Simulation summary

We ran transition-state theory on optB88-vdW//r2SCAN+rVV10 on tetrakis(dimethylamido)hafnium adsorbed on clean (101̄0) surface of ruthenium (0.92 nm² supercell, gas pressure 10 Pa) (remark: not checked against measurements; crowded by its periodic images; its electronic state is in doubt; r2SCAN+rVV10's magnetism here may be an artefact) and found that its common logarithm of the fraction of sites occupied by the intact molecule at equilibrium at 250 °C, disregarding reactions is 0.0.
When tricarbonyl(trimethylenemethane)ruthenium adsorbed on a full inhibitor layer of aniline (bound by aniline → aniline*; 3.3 per nm²) on amorphous HfO2 with 6.7 F per nm² (1.19 nm² cell, gas at 10 Pa) is calculated with transition-state theory on optB88-vdW//r2SCAN+rVV10 (remark: not checked against measurements; one patch of a glass that a learned potential made; the slab has a lower form; with estimated vibrations), the common logarithm of the fraction of sites occupied by the intact molecule at equilibrium at 250 °C, disregarding reactions is -7.0.